formula & space group & case & measured & method & remark & result \\
\hline
tetragonal Au4Ag & I4/m, tetragonal & - & - & r²SCAN-L & doubtful: it includes the strain energy of another functional's geometry & enthalpy of formation -0.04 eV/atom \\
tetragonal CoPtNi2Al4 & P4mm, tetragonal & (110) face, 10.2 Å film & - & LDA & doubtful: it includes the strain energy of another functional's geometry & surface energy σ 2.05 J/m² \\
trigonal MgZn2O3 & P-3m1, trigonal & (11-20) face, 9.0 Å film & - & AM05 & - & electron affinity χ 3.69 eV \\
Mg3H4Si2O9 & P31m & - & Mg3H4Si2O9 (antigorite): formation enthalpy = -4361 kJ/mol (298.15 K) & r²SCAN+rVV10 & - & enthalpy of formation -2.46 eV/atom \\
monoclinic Cs2SiH2F4 & C2/m, monoclinic & (010) face, 11.8 Å film & - & r²SCAN & - & distance between the top and bottom atomic planes of the slab 10.97 Å; separation of the closest pair of atoms 1.518 Å \\
triclinic GeSi3C3Sn & P1, triclinic & neutral Sn self-interstitial, 32-atom cell & - & r²SCAN & - & density of states N(E) averaged over approximately E_F ± 0.4 eV 0.130 states/eV per atom \\
monoclinic Cu4TiGeSe6 & Cm, monoclinic & - & - & GGA-PBEsol & doubtful: it relaxed to a cell whose proportions differ from the given one's by over 8% & enthalpy of formation -0.37 eV/atom \\
hexagonal ScAl2 & P6/mmm, hexagonal & (11-20) face, 13.4 Å film & - & LDA & doubtful: it includes the strain energy of another functional's geometry & surface energy σ 1.53 J/m² \\
TiFeTe & F-43m & neutral Te-on-Fe antisite, 48-atom cell & - & LDA & - & calculated maximum gap around the Fermi energy 0.224 eV; calculated HOMO-LUMO energy gap ΔE_HL 0.224 eV \\
monoclinic Sr3Mg3Ga8 & C2/m, monoclinic & Sn-on-Ga substitution (5-fold site), 1 in 16 & - & r²SCAN & - & unit-cell parameter a 14.62 Å; unit cell dimension b 10.09 Å; lattice constant c 4.494 Å; average of the 5 shortest interatomic distances from the doping site 2.838 Å; relative change in mean atomic volume 1.839 % \\
cubic Pd3In & Pm-3m, cubic & Mn-on-In substitution, 1 in 8 & - & GGA-PBEsol & - & density of states N(E) averaged over approximately E_F ± 0.4 eV 0.779 states/eV per atom; spin polarization ratio near the Fermi energy 5.38 %; net magnetic moment of the simulation cell (spin only) 3.721 μB; largest atomic spin magnetic moment 3.850 μB \\
cubic NbCo4Ag & F-43m, cubic & - & - & GGA-PBEsol & - & magnetization M 0.49 μB/atom \\
rhombohedral In3Ga4As7 & R3, rhombohedral & neutral As antisite on the In site, 28-atom cell, from the pure elements & - & HSE & doubtful: it includes the strain energy of another functional's geometry & ΔE_f 2.17 eV \\
tetragonal Ti2CoIrAs2 & P-4m2, tetragonal & - & - & r²SCAN & - & θ_D from elastic constants 408.2 K \\
monoclinic Ta3RuSe8 & Cm, monoclinic & Bi-on-Se substitution (site 3 of 4), 1 in 16 & - & r²SCAN+rVV10 & - & substitution energy 2.36 eV \\
trigonal ordered In0.25Al0.75As & P3m1, trigonal & (11-20) face, 6.1 Å film & - & GGA-PBEsol & - & surface energy σ 0.69 J/m² \\